Simulation summary

r²SCAN+U gives double perovskite Ba₂MnWO₆ in Fm-3m (temperature: 300) a r2SCAN+U BTE 4ph share of heat-carrying phonon scattering at room temperature of 13.7 % and a MFP above which phonons contribute half of κL at room temperature from the Boltzmann transport equation with r²SCAN+U of 12.3 nm.
r²SCAN+U gives K₅Cu₃O₄ in P2₁ a r2SCAN+U BTE 4ph share of heat-carrying phonon scattering at room temperature of 20.0 %.
r²SCAN+U gives NiMo(BO₃)₂ in R-3 (temperature: 300) a r2SCAN+U BTE 4ph share of heat-carrying phonon scattering at room temperature of 3.3 %, a MFP above which phonons contribute half of κL at room temperature from the Boltzmann transport equation with r²SCAN+U of 53.1 nm and an enhancement of lattice thermal conductivity by isotopic purification at room temperature (r2SCAN+U) of 4.1 %.
r²SCAN+U gives Rb₆MnInO₆ in P2₁ (temperature: 300) a r2SCAN+U BTE 4ph share of heat-carrying phonon scattering at room temperature of 14.9 % and a MFP above which phonons contribute half of κL at room temperature from the Boltzmann transport equation with r²SCAN+U of 10.8 nm.
r²SCAN+U predicts that Cu₄ZnTa₃O₁₂ in R3 (temperature: 300) has a r2SCAN+U BTE 4ph share of heat-carrying phonon scattering at room temperature of 11.2 % and a MFP above which phonons contribute half of κL at room temperature from the Boltzmann transport equation with r²SCAN+U of 7.0 nm.
r²SCAN+U predicts that Ni2O3 in P2/m (temperature: 300) has a r2SCAN+U BTE 4ph share of heat-carrying phonon scattering at room temperature of 3.2 % and a MFP above which phonons contribute half of κL at room temperature from the Boltzmann transport equation with r²SCAN+U of 44.1 nm.
r²SCAN+U gives MgVO₂ in P4/mmm (temperature: 300) a r2SCAN+U BTE 4ph share of heat-carrying phonon scattering at room temperature of 9.8 % and a MFP above which phonons contribute half of κL at room temperature from the Boltzmann transport equation with r²SCAN+U of 39.1 nm.
r²SCAN+U gives Zn₂Ni₃O₈ in C2/m a r2SCAN+U BTE 4ph share of heat-carrying phonon scattering at room temperature of 6.1 %.
r²SCAN+U gives CaV₂O₅ in Pmmn (temperature: 300) a r2SCAN+U BTE 4ph share of heat-carrying phonon scattering at room temperature of 7.4 % and a MFP above which phonons contribute half of κL at room temperature from the Boltzmann transport equation with r²SCAN+U of 13.3 nm.
r²SCAN+U gives MoBO₃ in R-3c (temperature: 300) a r2SCAN+U BTE 4ph share of heat-carrying phonon scattering at room temperature of 3.1 %, a MFP above which phonons contribute half of κL at room temperature from the Boltzmann transport equation with r²SCAN+U of 94.6 nm and an enhancement of lattice thermal conductivity by isotopic purification at room temperature (r2SCAN+U) of 8.1 %.
r²SCAN+U predicts that Cu4MgTa3O12 in R3 (temperature: 300) has a r2SCAN+U BTE 4ph share of heat-carrying phonon scattering at room temperature of 8.6 % and a MFP above which phonons contribute half of κL at room temperature from the Boltzmann transport equation with r²SCAN+U of 46.1 nm.
r²SCAN+U gives Pt₂TiO₆ in Pnnm a r2SCAN+U BTE 4ph share of heat-carrying phonon scattering at room temperature of 5.7 % and a κ_lat/α_linear (300 K, r2SCAN+U) of 4.29 MW/m.